According to r2SCAN+rVV10, boron-doped ZrO2 in the polar Pca2_1 phase, B on 6.25% of cation sites with compensating V_O on 1.56% of O sites (zero stress, one Zr30B2O63 special quasirandom structure (SQS)) has an effective coordination number around B of 3.0, a d_mean(B), bond length of 1.395 Å, an effective coordination number around Zr of 6.6, a d_mean(Zr), bond length of 2.139 Å, an effective coordination number around O of 3.1 and a d_mean(O), bond length of 2.064 Å.